Task: estimate the r2SCAN ΔSCF on r2SCAN+rVV10 geometries result for a C atom (in C3H10NSi; bonded to 3 H and Si; one of 2 alike) of reacted SiMe3(NHSiMe3) (split into C3H10NSi (on Ta) and C3H9Si (on Ta)) on bare, distorted (100) surface of cubic TaN (coverage 0.65 per nm²) (remark: its lab check passed, but had no case like this; the thin slab distorts; the surface is metastable, as it has a lower form; the slab is probably too thin, so it may be 0.4 eV off; other products may be lower; the hole is probably overscreened in this small cell; a charge-transfer final state, so the main line may lie higher).
Answer: BE(C 1s) relative to the Fermi edge with single-line experimental calibration 285.27 eV

Q: What does PBEsol ΔSCF on r2SCAN+rVV10 geometries give for a C atom (in C4H11NSi; bonded to 3 H and Si) of reacted SiMe3(NMe2) (split into C4H11NSi (on N and Si), H (on N) and CH3 (on Si)) on bare β-Si3N4(0001) (coverage 0.67 per nm²) (remark: its lab check passed, but had no case like this; the surface is metastable, as it has a lower form; other products may be lower)?
A: The binding energy E_b of the carbon 1s level with respect to the vacuum level of the surface without adsorbates (calibrated to one measured line) is 290.38 eV.

Task: estimate the r2SCAN ΔSCF on r2SCAN+rVV10 geometries result for a C atom (in C5H3F6O2; bonded to 2 C and O) of reacted hexafluoroacetylacetone (enol) (turned into C5H3F6O2 (with H from the slab, on Si)) on silicon (100) surface in the 2×1 reconstruction with one hydrogen atom bonded to each dimer atom (coverage 0.85 per nm²) (remark: its lab check passed, but had no case like this; other products may be lower).
Answer: binding energy E_b of the carbon 1s level with respect to the vacuum level of the surface without adsorbates (calibrated to one measured line) 291.62 eV

Q: What does PBEsol ΔSCF on r2SCAN+rVV10 geometries give for a C atom (in C5HF6O2; bonded to O and 2 C; one of 2 alike) of reacted hexafluoroacetylacetone (enol) (split into C5HF6O2 (on Ti) and H (on O)) on bare anatase TiO2(101) (coverage 0.86 per nm²) (remark: its lab check passed, but had no case like this; other products may be lower; less sure, as electrons probably drifted into a level that the hole pulls down)?
A: The binding energy E_b of the carbon 1s level with respect to the vacuum level of the surface without adsorbates (calibrated to one measured line) is 292.77 eV.

Task: estimate the r2SCAN ΔSCF on r2SCAN+rVV10 geometries result for a C atom (in C8H18MoN2; bonded to N and 3 C; one of 2 alike) of the adsorbed product of the step O-Mo(NtBu)2(NMe2)* + H → O-Mo(NtBu)2* + HNMe2 (earlier: Mo(NtBu)2(NMe2)2 binds at O-H and loses NMe2 as HNMe2) on α-cristobalite SiO2(101) with 4.9 Q³ silanols/nm² (coverage 0.61 per nm²) (remark: its lab check passed, but had no case like this; the product may have lower forms).
Answer: binding energy E_b of the carbon 1s level with respect to the vacuum level of the surface without adsorbates (calibrated to one measured line) 291.13 eV

Task: estimate the r2SCAN ΔSCF on r2SCAN+rVV10 geometries result for a C atom (in C5HF6O2; bonded to O and 2 C; one of 2 alike) of reacted hexafluoroacetylacetone (enol) (split into C5HF6O2 (on Hf) and H (on O)) on pristine monoclinic HfO2(-111) (coverage 0.76 per nm²) (remark: its lab check passed, but had no case like this; other products may be lower; less sure, as electrons probably drifted into a level that the hole pulls down).
Answer: binding energy E_b of the carbon 1s level with respect to the vacuum level of the surface without adsorbates (calibrated to one measured line) 292.91 eV

Task: estimate the HSE06 ΔSCF on r2SCAN+rVV10 geometries result for a C atom (bonded to 2 H, N and C; one of 2 alike) of gaseous (diethylamino)trimethylsilane (SiMe3(NEt2)) (isolated molecule).
Answer: C 1s photoelectron peak position on a vacuum-referenced binding-energy scale calibrated with one experimental line 291.12 eV and ΔBE(C 1s) vs. gas-phase CH4 (reference C bonded to 4 H) 0.28 eV

Task: estimate the PBEsol ΔSCF on r2SCAN+rVV10 geometries result for a C atom (in C8H24N4Ta; bonded to 3 H and N; one of 7 alike) of reacted Ta(NMe2)5 (split into C8H24N4Ta (on Si and Ti) and C2H6N (on Ti)) on pristine C54 TiSi2(001) (coverage 0.64 per nm²) (remark: its lab check passed, but had no case like this; the thin slab distorts; the surface is metastable, as it has a lower form; other products may be lower).
Answer: BE(C 1s) relative to the Fermi edge with single-line experimental calibration 285.51 eV

Q: What does PBEsol ΔSCF on r2SCAN+rVV10 geometries give for bare WC(0001), ending in W (remark: its lab check passed, but had no case like this)?
A: The carbon 1s photoemission binding energy E_b of the bulk interior line, on a Fermi-referenced scale anchored to one measured line is 283.01 eV.

Q: What does PBEsol ΔSCF on r2SCAN+rVV10 geometries give for a C atom (in C9H24NO3Si, which has no bond to the surface; bonded to 3 H and C; one of 3 alike) of reacted (3-aminopropyl)triethoxysilane (turned into C9H24NO3Si (with H from the slab, with no bond to the surface)) on Ru(0001) surface with a monolayer of hydrogen adsorbed at fcc hollow sites (coverage 0.63 per nm²) (remark: its lab check passed, but had no case like this; other products may be lower; the hole is probably overscreened in this small cell)?
A: The BE(C 1s) relative to the Fermi edge with single-line experimental calibration is 285.22 eV.

Q: What does r2SCAN ΔSCF on r2SCAN+rVV10 geometries give for a C atom (in C4H13NSi2; bonded to 3 H and Si; one of 4 alike) of reacted SiMe3(NHSiMe3) (split into C4H13NSi2 (on Ir) and 2 × CH3 (on Ir)) on bare Ir(111) (coverage 0.98 per nm²) (remark: its lab check passed, but had no case like this; other products may be lower; a charge-transfer final state, so the main line may lie higher)?
A: The BE(C 1s) relative to the Fermi edge with single-line experimental calibration is 284.03 eV.

Task: estimate the RPBE ΔSCF on r2SCAN+rVV10 geometries result for a C atom (in C4H4S; bonded to H, C and S, and to Al and Ru of the surface) of reacted thiophene (rearranged) on pristine RuAl (110) facet (coverage 1.00 per nm²) (remark: its lab check passed, but had no case like this; other products may be lower).
Answer: BE(C 1s) relative to the Fermi edge with single-line experimental calibration 284.44 eV

Q: What does r2SCAN ΔSCF on r2SCAN+rVV10 geometries give for a C atom (bonded to H and 2 C, and to Si and Co of the surface; one of 6 alike) of intact adsorbed benzene on bare CoSi2(111), ending in a Si-Co-Si trilayer (coverage 0.91 per nm²) (remark: its lab check passed, but had no case like this)?
A: The BE(C 1s) relative to the Fermi edge with single-line experimental calibration is 284.82 eV.

Task: estimate the r2SCAN ΔSCF on r2SCAN+rVV10 geometries result for a C atom (bonded to H and 2 O, and to Mo of the surface) of intact adsorbed HCOOH on pristine Mo(110) (coverage 0.89 per nm²).
Answer: BE(C 1s) relative to the Fermi edge with single-line experimental calibration 286.17 eV

Task: estimate the PBEsol ΔSCF on r2SCAN+rVV10 geometries result for a C atom (in C4H10Al; bonded to 2 H, C and Al; C-C 1.53 Å, C-Al 1.98 Å) of reacted AlEt3 (split into C4H10Al (on Co) and C2H5 (on Co)) on pristine Co(0001) (coverage 1.19 per nm²) (remark: its lab check passed, but had no case like this; other products may be lower; the hole is probably overscreened in this small cell).
Answer: BE(C 1s) relative to the Fermi edge with single-line experimental calibration 283.60 eV

Q: What does HSE06 ΔSCF on r2SCAN+rVV10 geometries give for a C atom (in C6H6N; bonded to H and 2 C, and to Y of the surface; one of 2 alike) of the adsorbed product of the step OH* + aniline → NHPh* + H2O on hydroxylated bixbyite Y2O3(111), with 3.1 bridging OH per nm² (coverage 0.52 per nm²) (remark: its lab check passed, but had no case like this; the product may have lower forms)?
A: The binding energy E_b of the carbon 1s level with respect to the vacuum level of the surface without adsorbates (calibrated to one measured line) is 288.37 eV.

Q: What does PBEsol ΔSCF on r2SCAN+rVV10 geometries give for a surface C atom (bonded to 6 Ta; 2.2 Å below the surface's top heavy atom; one of 13 alike) of pristine TaC (100) facet (remark: its lab check passed, but had no case like this)?
A: The BE(C 1s) relative to the Fermi edge with single-line experimental calibration is 283.65 eV and the XPS chemical shift of C 1s from the substrate component is 0.23 eV.

Q: What does HSE06 ΔSCF on r2SCAN+rVV10 geometries give for a C atom (bonded to H and 2 C; C-C 1.35 to 1.46 Å; the lower in binding energy of 2 such) of gaseous 1-ethylcyclopentadiene (EtCpH) (isolated molecule)?
A: The C 1s photoelectron peak position on a vacuum-referenced binding-energy scale calibrated with one experimental line is 289.88 eV and the ΔBE(C 1s) vs. gas-phase CH4 (reference C bonded to 4 H) is -0.96 eV.

Task: estimate the r2SCAN ΔSCF on r2SCAN+rVV10 geometries result for a C atom (in C5MoO5; bonded to O and Mo, and to 3 W of the surface; C-O 1.39 Å, C-Mo 2.22 Å, C-surface W 2.12 to 2.23 Å) of the adsorbed product of the step Mo(CO)6 → Mo(CO)5* + CO* on pristine W(110) (coverage 0.88 per nm²) (remark: its lab check passed, but had no case like this; the product may have lower forms).
Answer: BE(C 1s) relative to the Fermi edge with single-line experimental calibration 284.17 eV

Task: estimate the RPBE ΔSCF on r2SCAN+rVV10 geometries result for a C atom (bonded to O and 2 C; C-O 1.32 Å, C-C 1.37 to 1.51 Å) of gaseous 2,2,6,6-tetramethyl-3,5-heptanedione (enol) (Hthd) (isolated molecule).
Answer: C 1s photoelectron peak position on a vacuum-referenced binding-energy scale calibrated with one experimental line 291.99 eV and ΔBE(C 1s) vs. gas-phase CH4 (reference C bonded to 4 H) 1.15 eV

Q: What does r2SCAN ΔSCF on r2SCAN+rVV10 geometries give for a C atom (bonded to 2 H, O and C; one of 3 alike) of gaseous triethoxyborane (B(OEt)3) (isolated molecule)?
A: The C 1s photoelectron peak position on a vacuum-referenced binding-energy scale calibrated with one experimental line is 292.01 eV, the ΔBE(C 1s) vs. gas-phase CH4 (reference C bonded to 4 H) is 1.17 eV, the initial-state C 1s chemical shift referenced to C bonded to 4 H atoms in the free CH4 molecule is 1.82 eV and the C 1s BE shift due to final-state effects, referenced to C with 4 bonded H neighbors in CH4 vapor is -0.65 eV.

Task: estimate the r2SCAN ΔSCF on r2SCAN+rVV10 geometries result for a C atom (in C2F3O2; bonded to 2 O and C) of reacted CF3COOH (split into C2F3O2 (on Al) and H (on O)) on bare, unpassivated (0001) surface of the α polymorph of Al2O3 (coverage 0.73 per nm²) (remark: its lab check passed, but had no case like this; other products may be lower; less sure, as electrons probably drifted into a level that the hole pulls down).
Answer: binding energy E_b of the carbon 1s level with respect to the vacuum level of the surface without adsorbates (calibrated to one measured line) 294.29 eV

Task: estimate the RPBE ΔSCF on r2SCAN+rVV10 geometries result for a C atom (bonded to 2 H and C, and to Rh of the surface; one of 2 alike) of intact adsorbed C2H4 on pristine Rh(111) (coverage 1.01 per nm²).
Answer: BE(C 1s) relative to the Fermi edge with single-line experimental calibration 283.80 eV

Task: estimate the RPBE ΔSCF on r2SCAN+rVV10 geometries result for a C atom (bonded to 3 H and 2 Al; one of 2 alike) of gaseous trimethylaluminium dimer (Al2Me6) (isolated molecule) (remark: its lab check passed, but lacked some of these elements).
Answer: C 1s photoelectron peak position on a vacuum-referenced binding-energy scale calibrated with one experimental line 290.13 eV and ΔBE(C 1s) vs. gas-phase CH4 (reference C bonded to 4 H) -0.71 eV

Task: estimate the HSE06 ΔSCF on r2SCAN+rVV10 geometries result for a C atom (bonded to 3 H and C; one of 3 alike) of gaseous triethylgallium (GaEt3) (isolated molecule) (remark: its lab check passed, but lacked some of these elements).
Answer: C 1s photoelectron peak position on a vacuum-referenced binding-energy scale calibrated with one experimental line 290.33 eV and ΔBE(C 1s) vs. gas-phase CH4 (reference C bonded to 4 H) -0.51 eV

Q: What does HSE06 ΔSCF on r2SCAN+rVV10 geometries give for a C atom (in C6H15O3Si; bonded to 3 H and C; one of 3 alike) of reacted Si(OEt)4 (split into C6H15O3Si (on O and Zn) and C2H5O (on Zn)) on bare a-InGaZnO4 (coverage 0.86 per nm²) (remark: its lab check passed, but had no case like this; one small patch, and a learned potential made the glass; other products may be lower)?
A: The binding energy E_b of the carbon 1s level with respect to the vacuum level of the surface without adsorbates (calibrated to one measured line) is 290.53 eV.

Q: What does RPBE ΔSCF on r2SCAN+rVV10 geometries give for a C atom (bonded to 2 H, N and C) of intact adsorbed BuNH2 on bare Cu(111) (coverage 1.14 per nm²) (remark: its lab check passed, but had no case like this; the hole is probably overscreened in this small cell)?
A: The BE(C 1s) relative to the Fermi edge with single-line experimental calibration is 285.97 eV.